First-principles data

Within GGA-PBEsol, CdS in P6_3/mmc, No. 194 (+1% uniaxial strain along [11-20]) is found to have an average Poisson strain of -0.352 %.
InGaSb2 in Cm, No. 8 was studied in GGA-PBEsol (remark: doubtful), where its Fermi-surface average of v_F equals 8.581 10⁵ m/s.
Within HSE, orthorhombic tridymite (SiO2) in C222_1, No. 20 (+1.6% uniaxial strain along [100], other dimensions held) is found to have a theoretical band gap of 7.3 eV. Measurements on unstrained SiO2 (phase not stated) find a band gap of 9.0 eV (300 K).
Zr2InC MAX phase (+3% biaxial strain in the (0001) plane) was studied in r²SCAN, where its ε_⊥ (normal to the (0001) plane) equals -1.547 %.
Within PET-MAD-S 1.6 (machine-learned potential), YIn2N3 in P-3m1, No. 164 (on the lattice of YSc2N3) is found to have a C44 of 104.3 GPa, a ν_VRH of 0.284, a longitudinal wave velocity of the polycrystalline aggregate of 7.000 km s⁻¹, a speed of sound (shear waves, polycrystal) of 3.845 km s⁻¹ and an elastic Debye temperature θ_D of 551.5 K.
3C-SiC was studied in vdW-DF-cx, where its bulk modulus B equals 218 GPa. Experiment gives it a bulk modulus of 220 GPa (β).
half-Heusler NiZnSb (+0.5% uniaxial strain along [111]) was studied in rev-vdW-DF2, where its density of states within about 0.2 eV of the Fermi energy equals 0.368 states/eV per atom and its Fermi-surface average of v_F equals 8.592 10⁵ m/s.
Within GGA-PBE, argutite (GeO2) (+1.6% biaxial strain in the (001) plane) is found to have a strain energy of 4.071 meV per atom and an average of the two in-plane principal stresses (tension taken as positive) of 4.429 GPa.
TiMo in Cmmm, No. 65 (+3.6% shear strain between [100] and [010]) was studied in rSCAN, where its density of states within about 0.2 eV of the Fermi energy equals 1.107 states/eV per atom, its Fermi-surface average of v_F equals 4.630 10⁵ m/s, its strain energy equals 3.076 meV per atom and its shear stress component equals 1.775 GPa.
TiGeC2 in P6_3mc, No. 186 (+0.8% biaxial strain in the (0001) plane) was studied in GGA-PBEsol, where its V/N equals 13 Å³ per atom.
Within MACE-MPA-0 (machine-learned potential), Cs2K3NaO2Te in P-4m2 is found to have a ΔE_f of -1.1 eV/atom.
Within r²SCAN, TaSi3C4 in Cm, No. 8 is found to have a theoretical band gap of 0.0 eV.
Mg4SnSiO8 in F-43m (-2.4% biaxial strain in the (001) plane, other dimensions held) was studied in SevenNet-0 (machine-learned potential), where its strain energy equals 13.50 meV per atom and its average of the two in-plane principal stresses (tension taken as positive) equals -8.919 GPa.
In7GaPSb7 in Cm, No. 8 was studied in PET-OMat-S (machine-learned potential), where its G_H equals 20.57 GPa and its VRH-averaged elastic modulus E equals 52.47 GPa.
GeSi2N4 in Pm, No. 6 was studied in GGA-PBE, where its smallest first-neighbour distance of germanium equals 1.819 Å and its maximum first-shell Ge–neighbour separation r_max equals 1.865 Å.
Within GGA-PBE, GaAlP2 in Pmn2_1, No. 31 is found to have a ΔE_f of -0.5 eV/atom.